Computed values

Compound; Space group; System; experiment; Method; Computed min. direct gap [eV]
tetragonal potassium yttrium tetrafluoride; P4/mmm; -; -; GW (G0W0@r2SCAN); 10.67
monoclinic ZrSe₂Br₂; C2/m; -; -; GW (G0W0@PBEsol); 2.321
Mg3Zn2Te5; I-4m2; on the lattice of Cd3Zn2Te5; -; AK13; 2.798
ScWN3; R3c; -; -; MVS; 2.077
hexagonal calcium oxide; P6₃/mmc; -; CaO (phase not stated): smallest direct gap 6.88 eV (2 K, at X); HSE06; 5.113
tetragonal AlInZnTe₄; I4̄; -; -; DD-RSH-CAM; 2.116
MgPb5ZnTe7; R3m; -; -; mTASK; 1.863
monoclinic scandium aluminate; P2₁/m; -1.5% biaxial strain in the (100) plane; -; HSE06; 6.926